First-principles data

the aqueous cleavage of the Si-N bond of Si(NH2)(OH)2-N(SiH3)2 (a cluster model of silicon nitride) by OH⁻ with N(CH3)4⁺, 3 further explicit waters, etchant at 1 mol/L, its parts already together, associative path by PBE0-D3(BJ)/SMD//B3LYP-D4 (remark: this method missed its lab check; ωB97M-V's Si-N barriers are far below those from measured etch rates) → Gibbs energy barrier at 25 °C (largest rise from the reactants or any minimum reached first) 65.5 kJ/mol, log10 of the Eyring rate per bond in s⁻¹ (25 °C, 1 mol/L of preassociated etchant) 1.3